DFT results

tetragonal silver gold indium sulfide (AgAuIn2S4) in I-4 / TASK / calculated direct–fundamental bandgap difference (TASK): 0.00 eV